Crystal, System, Functional, Hirshfeld charge of the fluorine atom [e], Hirshfeld charge of the carbon atom [e], Hirshfeld charge of the nitrogen atom [e]
gaseous FCN, name: cyanogen fluoride, ωB97X-D3(BJ), 0.04, 0.20, -0.24